Calculated properties

When a Va_Sc^0 center in trigonal Sc3MnAl3Si2 (P31m) (27-atom cell) is calculated with LDA (remark: not the ground state; doubtful), the total spin moment per cell is 5.447 μB.
When a Re_Hg center in zinc-blende HgSe (F-43m) (1 in 16) is calculated with r2SCAN+rVV10 (remark: doubtful: the moment doesn't fit the electron count, so bands are partly filled on this k-mesh), the total spin moment per cell is 0.749 μB and the largest on-site spin moment is 0.179 μB.
When a Va_Sr^0 center (16-fold site) in monoclinic Li4Sr3Si2N6 (C2/m) (45-atom cell) is calculated with r2SCAN+D3(BJ)-ATM (remark: doubtful: the moment doesn't fit the electron count, so bands are partly filled on this k-mesh), the total spin moment per cell is 1.728 μB and the largest on-site spin moment is 0.172 μB.
We ran HSE06 on a Sn_P center in orthorhombic RbPS3 (Immm) (1 in 8) (remark: doubtful) and found that its total spin moment per cell is 1 μB.
When Mn substituting for Ti in TiS2 (I41/amd) (1 in 8) is calculated with r2SCAN (remark: doubtful: the moment doesn't fit the electron count, so bands are partly filled on this k-mesh), the total spin moment per cell is 2.897 μB and the largest on-site spin moment is 3.064 μB.
When a Sn_Al center (site 6 of 6) in rhombohedral GaAl6P2As5 (R3m) (1 in 18) is calculated with PBEsol (remark: doubtful), the total spin moment per cell is 0.351 μB and the largest on-site spin moment is 0.050 μB.
We ran r2SCAN+D4 on a N_O center (site 4 of 6) in monoclinic CdZn2O3 (Pm) (4.17% N) and found that its total spin moment per cell is 1 μB and its largest on-site spin moment is 0.588 μB.
When an In_As^0 center (site 2 of 4) in trigonal In2AlPAs2 (P3m1) (48-atom cell) is calculated with HSE06 (remark: doubtful), the total spin moment per cell is 0.500 μB and the largest on-site spin moment is 0.104 μB.
We ran PBEsol on a Pb_Sb center (site 2 of 2) in a sheet of InSbSe (1 in 12) and found that its total spin moment per cell is 1 μB and its largest on-site spin moment is 0.106 μB.
We ran PBEsol on Sb substituting for P (site 1 of 2) in SrV2P4O14 (P-1) (1 in 8) and found that its total spin moment per cell is 8 μB and its largest on-site spin moment is 1.666 μB.
We ran r2SCAN on a Va_C^0 center in cubic Cs2LiCoC6N6 (Fm-3m) (32-atom cell) and found that its total spin moment per cell is 2 μB and its largest on-site spin moment is 1.379 μB.
We ran TM on a Ge_Bi center in monoclinic Rb2LaBiSe4 (P2/m) (1 in 4) and found that its total spin moment per cell is 0.997 μB and its largest on-site spin moment is 0.157 μB.